Calculations on Ba3GeSe5 in I4/mcm with r²SCAN yield a calculated band-gap energy of 1.27 eV.
With DFT-LDA, we obtain for Li<sub>4</sub>NCl in #166 (+1% equibiaxial strain in (0001), other strain components zero) an elastic strain energy of 0.844 meV atom⁻¹ and a mean in-plane stress σ<sub>∥</sub> (positive = tensile) of 1.310 GPa.
Calculations on NaTaOCl<sub>4</sub> in #5 (biaxially strained by -1.6% in the (100) plane) with rVV10 (remark: doubtful) yield a unit cell dimension a of 12.42 Å.
In experiments on MoTe2 (hexagonal, P63/mmc), the density is 7.7 g/cm³ (298 K). With r2SCAN+rVV10, we obtain for MoTe<sub>2</sub> in #187 a density of 7.319 g/cm^3, a nearest-neighbor distance averaged over all atoms of 2.720 Å, a unit cell dimension a of 3.540 Å, a length of lattice vector c of 22.02 Å and a minimum nearest-neighbour distance for Mo of 2.720 Å.
With SevenNet-0 (machine-learned potential), we obtain for ScZrO in P4/nmm an enthalpy of formation of -1.96 eV per atom.
Calculations on MgNbGa<sub>2</sub> in #123 (cell parameters taken from MgZrGa<sub>2</sub>) with DFT-LDA (remark: without LO-TO splitting) yield a highest-frequency Γ mode without LO–TO splitting of 286 cm⁻¹.
Calculations on KIrTe<sub>2</sub> in #164 with HSE (remark: doubtful) yield an orientationally averaged effective hole mass (harmonic average) of 0.703 m₀.
Calculations on half-Heusler TiPtGe (biaxially strained by -0.8% in the (001) plane) with GGA-PBEsol yield a V/N of 17.1 Å^3/atom.
With OFR2, we obtain for Ga3AlP4 in R3m a calculated band-gap energy of 1.65 eV.
Calculations on Ca<sub>4</sub>As<sub>2</sub>HBr in #166 with MGGAC yield a conduction-band effective mass of 0.63 m₀.
Calculations on Ta<sub>4</sub>Rh in #87 with rev-vdW-DF2 yield a lowest optical phonon frequency at Γ (imaginary shown as negative) of 128.1 cm⁻¹.
With HSE, we obtain for Cu<sub>3</sub>Si in #221 (cell parameters taken from Cu<sub>3</sub>Ge) a lowest optical phonon frequency at Γ (imaginary shown as negative) of 116.1 cm⁻¹.
With PET-OMat-S (machine-learned potential), we obtain for ordered Sc<sub>0.4</sub>Al<sub>0.6</sub>N in #44 a lowest optical phonon frequency at Γ (imaginary shown as negative) of 154.8 cm⁻¹.
Experiment gives PtS (P42/mmc) a band gap of 0.64 eV (tetragonal, B17, polycrystal, thermal gap, p-type). With B1WC, we obtain for tetragonal PtS a calculated band-gap energy of 1.61 eV.
With HISS, we obtain for KNaYScTe<sub>4</sub> in #10 a calculated direct gap E<sub>g</sub>,dir of 2.070 eV.
With MACE-MPA-0 (machine-learned potential), we obtain for LiAgCaPbBr6 in R3 a c<sub>44</sub> of 5.68 GPa, a highest Gamma-point phonon wavenumber of the calculated cell of 203.3 cm⁻¹, an enthalpy of mixing ΔH<sub>mix</sub> from the R3 end members Li<sub>2</sub>CaPbBr<sub>6</sub> and Ag<sub>2</sub>CaPbBr<sub>6</sub> of 2.754 meV atom⁻¹, a ν (Hill average) of 0.383, a longitudinal wave velocity of the polycrystalline aggregate of 2.596 km/s and a speed of sound (shear waves, polycrystal) of 1.130 km/s.
Calculations on Ca<sub>4</sub>TeSI<sub>2</sub> in #10 with r²SCAN yield a lowest optical phonon frequency at Γ (imaginary shown as negative) of 56.17 cm⁻¹.
Calculations on Pd<sub>2</sub>CuSn<sub>4</sub> in #166 with HSE12 (remark: without LO-TO splitting) yield a highest-frequency Γ mode without LO–TO splitting of 211 cm⁻¹.
Calculations on Zr<sub>3</sub>P<sub>4</sub> in #166 with GGA-PBEsol yield a density of 4.942 g/cm^3, a nearest-neighbor distance averaged over all atoms of 2.580 Å, a unit cell dimension a of 4.577 Å, a length of lattice vector c of 22.09 Å and a mean distance between the Zr site and its first-shell neighbors of 2.754 Å.
As measured, WSi2 (MoSi2-type, C11b, I4/mmm) has a formation enthalpy of -92 kJ/mol, or -0.318 eV/atom (298 K). Calculations on hexagonal WSi<sub>2</sub> with SevenNet-0 (machine-learned potential) yield an enthalpy of formation of -0.38 eV per atom.
Calculations on CsRbLi<sub>2</sub>TiSe<sub>4</sub> in #3 with GGA-PBEsol yield a B<sub>0</sub> of 18 GPa.
With HSE, we obtain for ordered Sr<sub>0.5</sub>Ca<sub>0.5</sub>ZrO<sub>3</sub> in #44 (cell parameters taken from SrCaTi<sub>2</sub>O<sub>6</sub>) a calculated direct gap E<sub>g</sub>,dir of 5.649 eV.
Calculations on ordered Mg<sub>0.25</sub>Zn<sub>0.75</sub>S<sub>0.5</sub>Se<sub>0.5</sub> in #35 with PET-OMat-S+D3(BJ) (machine-learned potential) yield a V/N of 21.7 Å^3/atom.
Calculations on BaSrTiSe<sub>4</sub> in #11 with MACE-MPA-0 (machine-learned potential) yield a highest Gamma-point phonon wavenumber of the calculated cell of 347.7 cm⁻¹.